First-principles data

We ran PET-MAD-S 1.6 (machine-learned potential) on LiZrNO (P-6m2) and found that its elastic stiffness c44 is 95.57 GPa and its isotropic Poisson ratio (VRH) is 0.314.

When tetragonal ordered CdS0.25Se0.5Te0.25 (I-4) is calculated with PET-OMat-S (machine-learned potential), the elastic stiffness c44 is 21.07 GPa, the frequency of the highest optical mode at Γ in the computed cell is 236.8 1/cm, the isotropic Poisson ratio (VRH) is 0.348, the longitudinal wave velocity of the polycrystalline aggregate is 3.490 km s⁻¹, the transverse wave speed c_T in a polycrystalline solid is 1.685 km s⁻¹ and the Θ_D (elastic) is 180.6 K.

We ran PET-OMAD-S (machine-learned potential) on tetragonal SrPt2ZnMg (I-4m2) and found that its elastic stiffness c44 is 30.75 GPa, its isotropic Poisson ratio (VRH) is 0.353, its longitudinal wave velocity of the polycrystalline aggregate is 3.628 km s⁻¹, its transverse wave speed c_T in a polycrystalline solid is 1.728 km s⁻¹ and its Θ_D (elastic) is 213.0 K.

When cubic SrLaAuGa (F-43m) is calculated with PBEsol, the elastic stiffness c44 is 29.31 GPa, the isotropic Poisson ratio (VRH) is 0.317, the longitudinal wave velocity of the polycrystalline aggregate is 3.292 km s⁻¹, the transverse wave speed c_T in a polycrystalline solid is 1.705 km s⁻¹ and the Θ_D (elastic) is 191.0 K.